First-principles data

Crystal  Symmetry  Functional  Remark  Result
HfZrSe3Te  P3m1  r2SCAN+rVV10  without LO-TO splitting  highest-frequency Γ mode without LO–TO splitting 252 cm-1
NiPdV  P6̄m2, #187  optB86b-vdW  -  DOS within ~0.2 eV of EF 0.821 states/eV per atom; average Fermi velocity 3.690 10⁵ m/s
GaAlZnSe₃Te  P1, #1  r²SCAN  -  E_f -0.78 eV/atom
CsK₂OI  P4/mmm, #123  GGA-PBEsol  without LO-TO splitting  highest-frequency Γ mode without LO–TO splitting 175 cm-1